bilayer of H-WSTe (Te-W-S from the bottom) on WSe2 midway between AbA BcB and AbA CaC stacking, stacking listed bottom to top, anions in uppercase, layers strained to a common in-plane lattice constant by r2SCAN+rVV10 (remark: not checked against measurements) → ΔE relative to AbA BcB stacking 9.96 meV per unit cell, vertical distance between the nearest atomic planes of adjacent layers 3.597 Å, potential step ΔV (upper minus lower vacuum) -1384.2 mV
bilayer of WSSe (S-W-Se from the bottom) on MoSe2 midway between AbA BcB and AbA CaC stacking, stacking listed bottom to top, anions in uppercase, layers strained to a common in-plane lattice constant by LDA (remark: not checked against measurements) → ΔE relative to AbA BcB stacking 23.45 meV per unit cell, vertical distance between the nearest atomic planes of adjacent layers 3.113 Å, potential step ΔV (upper minus lower vacuum) 628.9 mV
a bilayer of H-MoSTe (Te-Mo-S from the bottom) on WSe2 in AbA CaC stacking, sites lettered from the bottom, anions in capitals, strained to a common lattice by r2SCAN+rVV10 (remark: not checked against measurements) → ΔE relative to AbA BcB stacking -5.38 meV per unit cell, vertical distance between the nearest atomic planes of adjacent layers 3.480 Å, potential step ΔV (upper minus lower vacuum) -1419.0 mV, rigid-layer shear (C) mode frequency 14.8 1/cm, LB mode frequency (rigid-layer approximation) 25.8 1/cm, electron transfer from the bottom layer to the top layer -3.92 ×10¹² cm⁻²
parallel bilayer of H-MoTe2 in AbA AbA stacking, +1% equibiaxial strain, bottom-up stacking notation, uppercase anions by optB86b-vdW (remark: not checked against measurements; sensitive to the choice of valence shells) → ΔE relative to AbA BcB stacking 94.78 meV per unit cell, vertical distance between the nearest atomic planes of adjacent layers 4.170 Å
a parallel bilayer of MoS2 midway between AbA BcB and AbA CaC stacking, at -2% biaxial strain, sites lettered from the bottom, anions in capitals by HSE06-D3(BJ) on r2SCAN+rVV10 geometries (remark: not checked against measurements; sensitive to the layer spacing, which this method didn't relax) → ΔE relative to AbA BcB stacking 23.95 meV per unit cell
midpoint geometry between the AbA-BcB and AbA-CaC stacking orders of R-type bilayer MoSe2, -2% equibiaxial strain, bottom-up stacking notation, uppercase anions by r2SCAN+rVV10 (remark: not checked against measurements) → ΔE relative to AbA BcB stacking 13.69 meV per unit cell, vertical distance between the nearest atomic planes of adjacent layers 3.390 Å
AbA AbA-stacked WSe2 bilayer at 0° twist, -4% equibiaxial strain, bottom-up stacking notation, uppercase anions by LDA (remark: not checked against measurements) → ΔE relative to AbA BcB stacking 57.27 meV per unit cell, vertical distance between the nearest atomic planes of adjacent layers 3.823 Å
midpoint geometry between the AbA-BcB and AbA-CaC stacking orders of R-type bilayer WS2, -2% equibiaxial strain, bottom-up stacking notation, uppercase anions by HSE06-D3(BJ) on r2SCAN+rVV10 geometries (remark: not checked against measurements; sensitive to the layer spacing, which this method didn't relax) → ΔE relative to AbA BcB stacking 24.16 meV per unit cell
bilayer of MoSSe (Se-Mo-S from the bottom) on MoSe2 in AbA AbA stacking, stacking listed bottom to top, anions in uppercase, layers strained to a common in-plane lattice constant by HSE06-D3(BJ) on r2SCAN+rVV10 geometries (remark: not checked against measurements; sensitive to the layer spacing, which this method didn't relax) → ΔE relative to AbA BcB stacking 128.35 meV per unit cell
bilayer of WSSe (Se-W-S from the bottom) on WSe2 midway between AbA BcB and AbA CaC stacking, stacking listed bottom to top, anions in uppercase, layers strained to a common in-plane lattice constant by rev-vdW-DF2 in Quantum ESPRESSO on VASP's geometries (remark: not checked against measurements; sensitive to the choice of valence shells) → ΔE relative to AbA BcB stacking 12.84 meV per unit cell
bilayer of WSSe (Se-W-S from the bottom) on MoSSe (Se-Mo-S from the bottom) in AbA CaC stacking, stacking listed bottom to top, anions in uppercase, layers strained to a common in-plane lattice constant by r2SCAN+rVV10 (remark: not checked against measurements) → ΔE relative to AbA BcB stacking -6.68 meV per unit cell, vertical distance between the nearest atomic planes of adjacent layers 3.163 Å, potential step ΔV (upper minus lower vacuum) -1287.2 mV, rigid-layer shear (C) mode frequency 17.9 1/cm, LB mode frequency (rigid-layer approximation) 29.7 1/cm, electron transfer from the bottom layer to the top layer -5.32 ×10¹² cm⁻²